Simulation summary

crystal & space group & system & method & remark & net spin moment [μB per atom] & experiment \\
\hline
Cs₂CuMnI₅Cl & Fmm2 & magnetic ordering: UUD & LDA & - & 0.1 & - \\
CrRuFeGa & F-43m & in the unit cell of CrRuFeAl & LAK & - & 0.9 & - \\
Co₃Pd₄Ni & Pmm2 & uniaxially strained by +1% along [010] & HSE06 & - & 1.1 & - \\
NbVBr₆ & Fm-3m & - & vdW-DF & - & 0.2 & - \\
IrAgCoCu & P3m1 & in the unit cell of IrRhCoCu & LDA & - & 0.4 & - \\
rhombohedral BiFeO3 & R3c & +3.6% shear strain between [0001] and [11-20] & HSE06 & - & 0.0 & BiFeO3 (perovskite): saturation moment per atom = 0.01 μB (in a saturating field, 5 K, weak ferromagnetism of canted antiferromagnet, epitaxial film, SQUID magnetometry) \\
Ba2VO3H & Immm & at 3 GPa & r2SCAN+rVV10 & - & 0.0 & - \\
CrRhNi2 & F222 & -2.4% biaxial strain in the (001) plane & GGA-PBEsol & doubtful: it relaxed to a cell whose proportions differ from the given one's by over 8% & 0.0 & - \\